First-principles data

Be1 Cd3 S2 Te2 [Fmm2]
functional: HISS+SOC
computed band gap: 1.8 eV

8H-ZnS [P63mc], +1.6% biaxial strain in the (11-20) plane, other dimensions held
functional: DD-RSH-CAM
computed band gap: 3.9 eV
measured: unstrained ZnS (8H, P63mc): band gap 3.83 eV

MgCd2Zn2S5 [Imm2], +1% biaxial strain in the (001) plane, other dimensions held
functional: HSE06
computed band gap: 2.7 eV

Al3 As5 B1 Ga1 [R3m], (0001) plane strained biaxially by +1.5%, remaining dimensions unchanged
functional: DD-r²SCANH+SOC
computed band gap: 0.7 eV